crystal; symmetry; system; method; remark; result
orthorhombic WMoTe4; Pmn2_1; sheet, 4 ML; PBE+D3(BJ); -; "average nearest-neighbor distance 2.740 Å; height difference Δz between the highest and lowest atoms 24.46 Å; average layer-to-layer distance 6.771 Å"
monoclinic RuCoAl2(001); P2_1; 4.7 Å thick film; LDA; -; "average nearest-neighbor distance 2.372 Å; geometric slab thickness excluding atomic radii 3.020 Å; shortest interatomic distance d_min 2.358 Å"
rhombohedral Zn2PBr; R3m; sheet, 1 ML; PBE+D3(BJ); -; "average nearest-neighbor distance 2.366 Å; height difference Δz between the highest and lowest atoms 3.632 Å; unit-cell parameter a 3.980 Å"
ThSb; -; (001) film, ≈13 Å thick, Sb → Bi substitution at the outermost Sb sites; PBEsol; -; "average nearest-neighbor distance 3.137 Å; height difference Δz between the highest and lowest atoms 10.28 Å; substituent–host NN distance in the slab 3.223 Å"
monoclinic Mn2AlAs(100); P2_1; 9.4 Å thick film; PBE; -; "average nearest-neighbor distance 2.427 Å; geometric slab thickness excluding atomic radii 8.706 Å; shortest interatomic distance d_min 2.354 Å"
rhombohedral Ca2N(11-20); R-3m; 3.6 Å thick film; PBEsol; -; "average nearest-neighbor distance 2.182 Å; geometric slab thickness excluding atomic radii 1.902 Å; shortest interatomic distance d_min 2.182 Å"
ScSe; -; (001) film, ≈8 Å thick, Sc → Mn substitution at the outermost Sc sites; PBEsol; -; "average nearest-neighbor distance 2.610 Å; height difference Δz between the highest and lowest atoms 5.528 Å; substituent–host NN distance in the slab 2.515 Å"
Ru; -; (10-10) film, ≈12 Å thick, Ru → Cu substitution at the outermost Ru sites; PBEsol; -; "average nearest-neighbor distance 2.606 Å; height difference Δz between the highest and lowest atoms 9.798 Å; substituent–host NN distance in the slab 2.592 Å"
hexagonal CrSi2(0001); -; 4.2 Å thick film; PBE; doubtful; "average nearest-neighbor distance 2.421 Å; geometric slab thickness excluding atomic radii 2.251 Å; shortest interatomic distance d_min 2.421 Å"
cubic Li2PtSb(110); F-43m; 4.5 Å thick film; PBE; -; "average nearest-neighbor distance 2.594 Å; geometric slab thickness excluding atomic radii 2.655 Å; shortest interatomic distance d_min 2.553 Å"
rhombohedral Na5Cl4Br(11-20); R-3m; 4.0 Å thick film; PBEsol; -; "average nearest-neighbor distance 2.651 Å; geometric slab thickness excluding atomic radii 2.450 Å; shortest interatomic distance d_min 2.633 Å"
6R-TaS2; -; sheet, 3 ML; PBE+D3(BJ); -; "average nearest-neighbor distance 2.466 Å; height difference Δz between the highest and lowest atoms 14.71 Å; average layer-to-layer distance 5.803 Å"
monoclinic CoC2N2S2; C2/m; sheet, 2 ML; r2SCAN+rVV10; -; "average nearest-neighbor distance 1.400 Å; height difference Δz between the highest and lowest atoms 8.773 Å; average layer-to-layer distance 5.763 Å"
CdS; P63/mmc; (10-10) surface, 9.9 Å film; PBEsol; -; "average nearest-neighbor distance 2.668 Å; geometric slab thickness excluding atomic radii 8.768 Å; shortest interatomic distance d_min 2.653 Å"
orthorhombic TaNbP2(100); Imm2; 8.3 Å thick film; PBE; -; "average nearest-neighbor distance 2.492 Å; geometric slab thickness excluding atomic radii 6.727 Å; shortest interatomic distance d_min 2.461 Å"
FeSi-type RuSi; P213; (001) surface, 7.1 Å film; PBE; -; "average nearest-neighbor distance 2.425 Å; geometric slab thickness excluding atomic radii 5.466 Å; shortest interatomic distance d_min 2.411 Å"
tetragonal CdPb3O4; P4mm; sheet, 1 ML; rev-vdW-DF2; -; "average nearest-neighbor distance 2.303 Å; height difference Δz between the highest and lowest atoms 6.525 Å; unit-cell parameter a 4.131 Å"
HfZrSi4; Amm2; (010) surface, 5.5 Å film; PBE; -; "average nearest-neighbor distance 2.536 Å; geometric slab thickness excluding atomic radii 3.937 Å; shortest interatomic distance d_min 2.333 Å"
monoclinic Pb2SnO3; P2_1/m; sheet, 2 ML; rev-vdW-DF2; -; "average nearest-neighbor distance 2.256 Å; height difference Δz between the highest and lowest atoms 7.616 Å; average layer-to-layer distance 5.093 Å"
rhombohedral Li3Al2(0001); R-3m; 4.7 Å thick film; PBE; -; "average nearest-neighbor distance 2.660 Å; geometric slab thickness excluding atomic radii 4.117 Å; shortest interatomic distance d_min 2.648 Å"
monoclinic WTiO4(001); P2_1/c; 9.9 Å thick film; PBE; -; "average nearest-neighbor distance 1.890 Å; geometric slab thickness excluding atomic radii 9.214 Å; shortest interatomic distance d_min 1.796 Å"
orthorhombic PdS2; Pbca; (010) surface, 11.2 Å film; PBEsol; -; "average nearest-neighbor distance 2.151 Å; geometric slab thickness excluding atomic radii 9.910 Å; shortest interatomic distance d_min 2.067 Å"
marcasite FeTe2(010); -; 9.4 Å thick film; PBE; doubtful; "average nearest-neighbor distance 2.501 Å; geometric slab thickness excluding atomic radii 8.176 Å; shortest interatomic distance d_min 2.431 Å"
β1-NiZn(110); -; 9.4 Å thick film; PBEsol; -; "average nearest-neighbor distance 2.449 Å; geometric slab thickness excluding atomic radii 7.729 Å; shortest interatomic distance d_min 2.403 Å"